Computed values

ScFeP (Pnma)
functional: r²SCAN+SOC
orbital magnetic moment of scandium with spins along the b axis: -0.013 Bohr magnetons
orbital magnetic moment of iron with spins along the b axis: 0.057 Bohr magnetons
mL(Sc) with spins along the a direction: -0.013 Bohr magnetons
mL(Fe) with spins along the a direction: 0.059 Bohr magnetons

MgMn3Fe3P4 (P-6m2)
functional: r²SCAN+SOC
orbital moment of Mn for c-axis magnetisation: 0.022 Bohr magnetons
orbital moment of Fe for c-axis magnetisation: 0.015 Bohr magnetons
mL(Mn) with spins along the a direction: 0.016 Bohr magnetons
mL(Fe) with spins along the a direction: 0.023 Bohr magnetons

ScFeCo2Sb2 (Pmn21)
functional: r²SCAN+SOC
mL(Sc) with spins along the a direction: -0.003 Bohr magnetons
mL(Fe) with spins along the a direction: 0.066 Bohr magnetons
orbital moment of Sc for c-axis magnetisation: -0.002 Bohr magnetons
orbital moment of Fe for c-axis magnetisation: 0.064 Bohr magnetons

VMnSi4 (C2/m)
functional: r²SCAN+SOC
Mn orbital magnetic moment (spin quantization axis along [0.16 0 1]): 0.005 Bohr magnetons
orbital magnetic moment of manganese with spins along the b axis: 0.009 Bohr magnetons